Simulation summary

Q: What does r2SCAN+rVV10 give for Rb$_{3}$InGaP$_{3}$ (rubidium indium gallium phosphide) [No. 174] (element: In)?
A: The principal component of the electric field gradient at the indium nucleus is 28.45 10²¹ V/m², the In quadrupolar asymmetry parameter η$_{Q}$ is 0.00, the ¹¹⁵In quadrupole coupling constant is 531.07 MHz and the resonance frequency of the uppermost ¹¹⁵In NQR line is 88.51 MHz.